- SnO2 with an amorphous structure, one Kr atom: r²SCAN on r²SCAN+rVV10 geometries (remark: not checked against measurements; a learned potential made the glass) insertion energy at the most favorable site (from the gas phase, negative when bound, median across 5 cells) 2.74 eV